First-principles data

We ran r²SCAN on Pb₃SiO₈ (Immm) and found that its average distance between Si and its 6 nearest neighbours is 1.849 Å.